Calculated properties

Calculations on an O atom (neighbours Ga at 1.85 Å (which has 4 O), Zn at 2.04 Å (5 O), In at 2.22 Å (5 O), Zn at 2.37 Å (5 O); 3.62 Å from the defect) at an O vacancy holding one H (charge -1; as H on metal; the missing O was bonded to 3 In and 1 Zn; nearest metals Zn at 1.7 Å, In at 2.0 Å, In at 2.3 Å, In at 2.3 Å and Zn at 3.0 Å) in non-crystalline InGaZnO4 with r²SCAN (remark: not checked against measurements; a learned potential made the glass; it may ionize in a larger cell; metals trap two of the electrons, and in HSE06 such forms are almost never as stable as charge +1; without the cell's charged background, about 0.2 eV higher per unit of positive charge; with the core hole its sign may differ) yield an O 1s binding energy shift in the initial-state approximation, relative to the O mean in the pristine film of -0.29 eV and an O 1s binding energy shift in the initial-state approximation, relative to the same atom without the defect of -0.24 eV.